{"formula": "TiO₂(0 1 0) surface", "sg": "Pnma, no. 62", "case": "7.5 Å thick film", "xc": "LDA", "ionization potential [eV]": 8.03, "lab value": "TiO2 (anatase, I41/amd): ionisation energy 7.3 eV (valence band maximum relative to vacuum)"}
{"formula": "Mg₂ZnO₃(0 0 1) surface", "sg": "Immm, no. 71", "case": "13.6 Å thick film", "xc": "PBE", "ionization potential [eV]": 4.38}
{"formula": "MgZrRuIn(1 1 0) surface", "sg": "P4mm, no. 99", "case": "11.6 Å thick film", "xc": "MS2", "remark": "doubtful: it includes the strain energy of another functional's geometry", "surface energy [J/m²]": 1.58}
{"formula": "TiTaSi₄(1 1 0) surface", "sg": "F222, no. 22", "case": "8.3 Å thick film", "xc": "PET-OMat-S (machine-learned potential)", "surface energy [J/m²]": 2.33}
{"formula": "Cs₅KCl₆", "sg": "C2/m, no. 12", "xc": "HSE06@PBE", "theoretical band gap [eV]": 6.65}
{"formula": "HfZrGe2O8", "sg": "P2", "xc": "PBEsol", "formation energy [eV per atom]": -2.58}
{"formula": "1T-VTe2", "sg": "P-3m1", "xc": "LDA", "density of states within about 0.2 eV of the Fermi level [states/eV per atom]": 0.897, "mean Fermi velocity [10⁵ m/s]": 2.900, "largest spin moment on one atom [μB]": 0.000, "spin polarisation near the Fermi level [%]": 1.24}
{"formula": "BiSb₃", "sg": "R3m, no. 160", "case": "Ga(Sb) defect (next to 6 Sb), 1 of 21 replaced", "xc": "PBEsol", "lattice constant a [Å]": 4.322, "lattice constant c [Å]": 22.77, "mean distance from the doped site to its 6 nearest neighbours [Å]": 2.972, "change in volume per atom [%]": -1.406}